Calculated properties

- Co2PtPdSi2 in P-4m2: DFT (LDA) volume 13.2 Å³/atom
- CoNi4Al5 in P3m1: DFT-PBEsol density of states within about 0.2 eV of the Fermi level 0.695 states/eV per atom, spin polarisation near the Fermi level -21.80 %, largest spin moment on one atom 1.105 μB
- YPS in Fd-3m, uniaxial [110] strain of +0.5%: mTASK (remark: doubtful) hole mass (harmonic mean over directions) 1.570 m_e
- CdZnTe2 in R3m, -3% biaxial strain in the (0001) plane: DFT-PBEsol strain normal to the (0001) plane 2.223 %
- PbTiSe3 in Amm2: DFT (r2SCAN) formation energy -0.84 eV/atom
- C5H7N3O3 in P2_1/c, at p = 2 GPa: r2SCAN+D3(BJ) (remark: without LO-TO splitting) highest zone-center phonon 3230 cm-1
- NbSe2Cl2, ultrathin sheet, uniaxially strained in-plane by -1%, normal to a shortest lattice vector: DFT-PBEsol energy relative to the unstrained cell 0.548 meV/atom, uniaxial stress, positive in tension -0.507 N/m
- Cd4Hf3SnO12 in P-1, +3% strain along [001], no Poisson relaxation: DFT-PBEsol onset of strong absorption (10 per μm) 3.435 eV, reflectance at 589 nm 17.63 %, refractive index at 589 nm 2.447, extinction coefficient at 589 nm 0.010, refractive index at 193 nm 2.241, extinction coefficient at 193 nm 1.478